First-principles data

crystal	symmetry	functional	ΔHf [eV per atom]
BiInNbTe5	P6_3mc, #186	r2SCAN+rVV10	-0.30